Calculated properties

[r2SCAN] CaY3Ag4 (P4/mmm), neutral Y vacancy (site 3 of 3), 32-atom cell: density of states within about 0.4 eV of the Fermi level = 0.715 states/eV per atom
[PBEsol] Nb2Ta3C5 (Immm, #71): density of states within about 0.4 eV of the Fermi level = 0.339 states/eV per atom
[HSE06] Ca3InN3 (P63/m), (0001) surface, 7.5 Å film: electron affinity = 2.71 eV
[HISS+SOC] In2PBi (I-42d, #122), (110) surface plane, 6.7 Å thick film: ionization energy = 4.86 eV
[HSE03] Zr2NbBi (P4/mmm), (110) surface, 15.5 Å film: work function = 4.07 eV
[r2SCAN] NiPdLaSb2 (P4/nmm, #129), (100) surface plane, 4.6 Å thick film: surface energy = 0.77 J/m²
[SOGGA] SnGe (R3m, #160), neutral V_Sn (site 4 of 7), 42-atom host supercell, Sn-rich regime (remark: doubtful: it includes the strain energy of another functional's geometry): formation energy = 1.07 eV
[MACE-MPA-0 (machine-learned potential)] AgPd2Ti2 (P4/mbm, #127): formation energy = -0.37 eV per atom
[HISS] Zn4MgSe4Te (Cm, #8), (010) surface plane, 4.1 Å thick film: ionization energy = 6.72 eV
[HSE06] Ni9Hf2Ca (R-3m, #166), neutral Hf_Ni (site 2 of 3), simulation box of 36 atoms: density of states within about 0.4 eV of the Fermi level = 0.413 states/eV per atom, spin polarisation near the Fermi level = -5.04 %, net spin moment of the cell = 6.514 μB, largest spin moment on one atom = 0.883 μB
[r2SCAN+D4] CaCs2Cl2I2 (I4/mmm, #139), (100) surface plane, 10.8 Å thick film: electron affinity = 1.06 eV
[BEEF-vdW] ScNaGe2O6 pyroxene, (001) surface plane, 10.7 Å thick film (remark: doubtful: it includes the strain energy of another functional's geometry): surface energy = 1.12 J/m²